DFT results

stage-2 lithiated graphite (LiC₁₂), nanosheet, thickness 1 layer; DFT (r2SCAN) (remark: doubtful: it includes the strain energy of another functional's geometry); E_form: -0.11 eV per atom
iron(III) chloride (FeCl₃), nanosheet; DFT (PBE) (remark: not the ground state); E_form: -0.73 eV per atom
Y2ScAlN4 in R3m; DFT (PBE); E_form: -1.45 eV per atom
3R-indium zinc sulfide, nanosheet, thickness 1 layer; rev-vdW-DF2; E_form: -0.61 eV per atom
MgY₂NiAg in Cmmm; PET-OMat-S (machine-learned potential); E_form: -0.37 eV per atom
Al4BSb3As2 in Cm; SevenNet-0 (machine-learned potential); E_form: -0.12 eV per atom
magnesium metagermanate ilmenite; RPBE; E_form: -1.95 eV per atom [expt.: MgGeO3 (phase not stated): formation enthalpy -1208.3 kJ/mol, or -2.5046 eV/atom (298 K)]
Na₂TaNbO₆ in C2; SevenNet-l3i5 (machine-learned potential); E_form: -2.50 eV per atom
In₃Al₃P₂As₄ in C222; MACE-MPA-0 (machine-learned potential); E_form: -0.37 eV per atom
ordered InP₀.₇₅As₀.₂₅ in Cm; PET-MAD-S 1.6 (machine-learned potential); E_form: -0.37 eV per atom
Ba2Fe4P3Br3 in Amm2; DFT (PBEsol); E_form: -0.66 eV per atom
potassium bismuthate (KBiO₃) in R3̄c; DFT (PBE) (remark: doubtful: it includes the strain energy of another functional's geometry); E_form: -1.08 eV per atom
NaH₄AsO₅ in P2₁/m; SevenNet-0+D3(BJ) (machine-learned potential); E_form: -1.34 eV per atom
ordered Pd₂Ge₀.₅Si₀.₅ in P6̄; DFT (PBEsol) (remark: doubtful: it includes the strain energy of another functional's geometry); E_form: -0.68 eV per atom
LaSi₂NbO₈ in I4̄m2; SevenNet-l3i5 (machine-learned potential); E_form: -2.76 eV per atom
Zr2TiSnS5Se3, sheet; DFT (PBEsol); E_form: -1.09 eV per atom
InGaSSe in P6₃mc, nanosheet, thickness 1 layer; r2SCAN+D3(BJ) (remark: doubtful: it includes the strain energy of another functional's geometry); E_form: -0.62 eV per atom
magnesium germanium nitride (MgGeN₂) in R3̄m; DFT (PBEsol) (remark: doubtful); E_form: -0.48 eV per atom
LaNi2SiGe in I4mm; DFT (PBEsol); E_form: -0.77 eV per atom
SnPtS2Se2 in P2/m; rev-vdW-DF2; E_form: -0.43 eV per atom
ordered Si₁.₅Sn₀.₅C in P321; DFT (PBEsol); E_form: 0.28 eV per atom
Si₇C₃Ge₄ in R3m; PBE+D3 (remark: doubtful: it includes the strain energy of another functional's geometry); E_form: 0.40 eV per atom
Bi₂Sb₂S₃Te₃ in Cm; r2SCAN+rVV10 (remark: doubtful: it includes the strain energy of another functional's geometry); E_form: -0.25 eV per atom
ordered Cs₁.₅K₀.₅Se₃ in Cm; DFT-LDA; E_form: -0.84 eV per atom
NiCu in C2/m; DFT (PBEsol); E_form: 0.03 eV per atom
HfSnSe₄ in Pc; DFT (PBEsol); E_form: -0.72 eV per atom
MgZr₂O₅ in Cmcm; PBE+rVV10L (remark: doubtful: it includes the strain energy of another functional's geometry); E_form: -3.30 eV per atom
Ag₉GaSn₂ in P3̄m1; DFT (PBEsol); E_form: -0.02 eV per atom
γ-cuprous iodide in F4̄3m; r2SCAN+D3(BJ) (remark: doubtful: it includes the strain energy of another functional's geometry); E_form: -0.35 eV per atom [expt.: formation enthalpy -67.8 kJ/mol, or -0.351 eV/atom (marshite, 298 K)]
WTi3Si3Ge in Pm; r2SCAN+rVV10; E_form: -0.36 eV per atom
In₄TeSeS₂ in Pm; r2SCAN+D3(BJ); E_form: -0.62 eV per atom
In₅GaP₆ in Pm; PBEsol+D3(BJ) (remark: doubtful: it includes the strain energy of another functional's geometry); E_form: -0.18 eV per atom